Calculated properties

At the r2SCAN on r2SCAN+rVV10 geometries level, an I atom (in H2ISi; bonded to Si) of reacted SiH2I2 (split into FH2ISi (with F from the slab, with no bond to the surface) and I (on Si)) on F-covered Si(100)-p(2×1) with all dimers doubly occupied (one F per dimer Si) (coverage 0.85 × 10¹⁴ cm⁻²) (remark: other products may be lower) shows a Bader effective charge of iodine in the ground state of -0.54 e, a q_Bader(I) with the core hole (hole charge included) of 0.16 e and an increase in the adsorbate's Bader electron population with the core hole (an overestimate of the charge transfer) of 0.14.
According to r2SCAN on r2SCAN+rVV10 geometries, an I atom (in I3Ti; bonded to Ti, and to 2 Zr of the surface) of reacted TiI4 (split into I3Ti (on O and Zr) and I (on Zr)) on clean (-111) face of ZrO2 in the monoclinic phase (coverage 0.75 × 10¹⁴ cm⁻²) (remark: other products may be lower) has a Bader effective charge of iodine in the ground state of -0.58 e, a q_Bader(I) with the core hole (hole charge included) of 0.04 e and an increase in the adsorbate's Bader electron population with the core hole (an overestimate of the charge transfer) of 0.22.